Simulation summary

We ran HSE06 on r2SCAN geometries on a Ga atom (bonded to 4 O; to 5 O without the defect; 2.14 Å from the defect) at an O vacancy (charge +2; the missing O was bonded to 4 Ga; nearest metals Ga at 1.9 Å, Ga at 2.1 Å, Ga at 2.2 Å, Ga at 2.4 Å and Ga at 3.6 Å) in amorphous ternary oxide containing gallium and zinc in a mole ratio of 5 to 1 (remark: such values missed their lab check; a learned potential made the glass) and found that its C_Q (e²qQ/h) of ⁷¹Ga is 14.8 MHz.
When CF3COOH adsorbed on bare molybdenum(110) (1.12 nm² supercell) is calculated with r2SCAN+rVV10, the change in the cell's dipole moment on adsorption (positive if its positive end points outward) is -0.04 e Å, the ΔΦ_ads is 0.04 eV, the ZPE correction to the adsorption energy is -0.02 eV and the harmonic-limit adsorption entropy at 250 °C, 1 bar is -199 J/(mol K).
When a Zn atom (neighbours O at 1.89, 1.92, 2.00 and 2.01 Å; nearest metal Ga at 2.73 Å; 2.33 Å from the defect) at interstitial H (charge 0; as H on metal; nearest metals Zn at 1.7 Å, Zn at 2.3 Å, Zn at 2.9 Å, Ga at 3.1 Å and In at 3.4 Å) in InGaZnO₄ in a low-density amorphous state at 5.24 g/cm³ is calculated with LAK on r2SCAN geometries (remark: a learned potential made the glass; the isotropic part lacks core polarization; this form is never the stable one in HSE06), the isotropic value of the ⁶⁷Zn hyperfine A tensor is -13.3 MHz, the ⁶⁷Zn hyperfine principal value (smallest in magnitude) is -12.4 MHz, the principal ⁶⁷Zn HFCC (middle in magnitude) is -13.1 MHz and the principal value of A(⁶⁷Zn) with the largest magnitude is -14.4 MHz.
We ran DFT (r2SCAN) on the jump of one host Si atom into a neighboring Si vacancy in LuSi in Cmcm (2.47 Å jump with fractional vector 0, 0.16, -0.5) (remark: not checked against measurements) and found that its activation barrier for the jump is 0.83 eV.
We ran B2GP-PLYP-D3(BJ)//ωB97X-D3(BJ) on the gas-phase dissociative ionization e⁻ + Si(iBu)Cl3 → SiCl3⁺ + iBu + 2 e⁻ (remark: not checked against measurements) and found that its thermochemical threshold at 0 K is 11.68 eV.
When B2 OsAl is calculated with RPBE + Boltzmann transport with electron-phonon scattering (remark: the same calculation in r2SCAN missed its lab check), the intrinsic (phonon-limited) resistivity ρ at 295 K is 7.00 uOhm cm and the electron mean free path λ at 295 K, from the ρλ product and the phonon-limited resistivity is 8.13 nm.
We ran LC-ωPBE-D3(BJ)/SMD//B3LYP-D4 on silicon–hydrogen bond cleavage by the OH⁻ ion in water for silicon modeled as a SiH₂(SiH₃)-H cluster (with 3 extra explicit water molecules and 1 M etchant, via an associative route) (remark: this method missed its lab check; the change with temperature is unreliable) and found that its decadic logarithm of the Eyring–Polanyi rate per bond in s⁻¹ at 80 °C with etchant at 1 mol dm⁻³ is 0.7.
We ran DFT (r2SCAN) on an In atom (bonded to 6 O; 3.28 Å from the defect) at interstitial H (charge -1; as H on metal; nearest metals Ga at 1.7 Å, In at 2.0 Å, Ga at 2.7 Å, In at 3.3 Å and In at 3.3 Å) in amorphous ternary oxide containing indium and gallium in a mole ratio of 1 to 1 (remark: such values missed their lab check, which had only other elements; a learned potential made the glass; usually not the lowest form at this charge; the sign means little, as η is near 1) and found that its ¹¹⁵In C_Q is 190 MHz and its EFG tensor asymmetry is 0.95.